First-principles data

| formula | symmetry | system | theory | result |
|---|---|---|---|---|
| rhombohedral In₃VO₇ | R3m | -2% biaxial strain in the (0001) plane | PBEsol+DMFT | largest lasting moment of a d shell in the paramagnet 0.032 μB; largest instantaneous moment of a d shell 1.472 μB |
| orthorhombic Ta₃Co | Cmcm | - | PBEsol+DMFT | largest lasting moment of a d shell in the paramagnet 0.281 μB; largest instantaneous moment of a d shell 1.513 μB; mass enhancement of the quasiparticles 1.191 |